Simulation summary

crystal; space group; functional; result
La₂PrNdO₄Se₃; No. 38; DFT (r2SCAN); "Bader partial charge averaged over La sites 2.05 e; Bader partial charge averaged over Pr sites 2.13 e; Bader partial charge averaged over Nd sites 2.09 e; Bader partial charge averaged over O sites -1.38 e; Bader partial charge averaged over Se sites -0.93 e"
NaAgAl₂S₄; No. 121; DFT (r2SCAN); "Bader partial charge averaged over Na sites 0.85 e; Bader partial charge averaged over Ag sites 0.41 e; Bader partial charge averaged over Al sites 2.34 e; Bader partial charge averaged over S sites -1.49 e"
Cs₂Mo₃O(PO₄)(P₂O₇)₂; No. 11; r2SCAN+U; "Bader partial charge averaged over Cs sites 0.93 e; Bader partial charge averaged over Mo sites 2.37 e; Bader partial charge averaged over P sites 3.89 e; Bader partial charge averaged over O sites -1.50 e"
Ni₅Cu₂Ga₂; No. 12; DFT (r2SCAN); "Bader partial charge averaged over Ni sites -0.13 e; Bader partial charge averaged over Cu sites -0.03 e; Bader partial charge averaged over Ga sites 0.36 e"
BaAuI₆; No. 2; r2SCAN+rVV10; "Bader partial charge averaged over Ba sites 1.52 e; Bader partial charge averaged over Au sites 0.14 e; Bader partial charge averaged over I sites -0.28 e"
TiFePtGa; No. 216; DFT (r2SCAN); "Bader partial charge averaged over Ti sites 1.45 e; Bader partial charge averaged over Fe sites -0.12 e; Bader partial charge averaged over Pt sites -1.62 e; Bader partial charge averaged over Ga sites 0.29 e"
Na3LaAc2S6; C2/m; r2SCAN+rVV10; "Bader partial charge averaged over Na sites 0.87 e; Bader partial charge averaged over La sites 1.92 e; Bader partial charge averaged over Ac sites 2.04 e; Bader partial charge averaged over S sites -1.43 e"
TiTa₂Mo₆; No. 162; DFT (r2SCAN); "Bader partial charge averaged over Ti sites 1.13 e; Bader partial charge averaged over Ta sites 0.47 e; Bader partial charge averaged over Mo sites -0.35 e"